1. Bi2CaSn (space group I-42d): DFT (r2SCAN) enthalpy of formation -0.2 eV per atom